Simulation summary

formula; symmetry; functional; result
ZrAg2Si2; I4/mmm; r2SCAN meta-GGA; volume 17.0 Å^3/atom
VMnB3; No. 63; r2SCAN meta-GGA; E_f -0.53 eV/atom